First-principles data

DD-PBE0 on HSE06 geometries run on B4 ZnO, complex of a H interstitial defect and a Zn-site vacancy, charge +1, spin 1, about Cs symmetry, nucleus: Zn with 4 O at 1.94 to 2.02 Å, 2.02 Å from the atom with the most spin, mean of 2 alike finished: quadrupole coupling constant of ⁶⁷Zn = 18.7 MHz, Voronoi spin population of the atom = 0.010 electrons
PBEsol on HSE06 geometries run on InGaZnO4 (P2/m, No. 10), Mn on the Ga site, Ga and Zn ordered in rows, charge 0, spin 2, about Cs symmetry, nucleus: Zn with 4 O at 1.97 to 2.03 Å, 3.13 Å from the atom with the most spin, mean of 2 alike finished: quadrupole coupling constant of ⁶⁷Zn = 8.88 MHz, Voronoi spin population of the atom = 0.004 electrons